DFT results

DFT (r2SCAN) run on amorphous ternary oxide containing indium and zinc in a mole ratio of 1 to 5, interstitial H (charge -1; with two electrons trapped on metals) (remark: not checked against measurements; a learned potential made the glass; with the core hole its sign may differ; most sites may ionize in a larger cell; some sites include a lasting rearrangement of the glass; most sites are probably less stable than at charge +1) finished: 1σ scatter of initial-state O 1s core-level binding-energy shifts over 24 sites, each averaged over the O (excluding hydroxyl O) within 4 Å of the defect, with respect to the same atoms in the defect-free structure = 0.08 eV